Within PBEsol, NdZnPO in R3̄m is found to have an average volume per atom of 16.7 Å3/atom.
Within HSE06, TaNiGa in P6̄2m (remark: doubtful: it includes the strain energy of another functional's geometry) is found to have a relative energy vs. the F4̄3m polymorph of 25.21 meV atom⁻¹.
P₄Te₃ in R3̄m was studied in r²SCAN+D4 (remark: doubtful: it includes the strain energy of another functional's geometry), where its ΔHf equals 0.25 eV per atom.
TaW₆Mo in P4/mmm was studied in EAM (force field), where its average volume per atom equals 16.1 Å3/atom.